Simulation summary

## LaIr₅ (space group P6/mmm, hexagonal)
RPA on RPBE's orbitals, for r2SCAN's lowest face results
γ_RPA: 2.04 J m⁻²

## Zr₅CuSn₃ (space group P6₃/mcm, hexagonal)
r2SCAN+rVV10 results
density: 7.72 g/cm3
energy above the lowest-energy combination of other phases: -17 meV atom⁻¹
E_coh per atom: 5.56 eV/atom
electronic DOS g(EF): 0.73 per eV per atom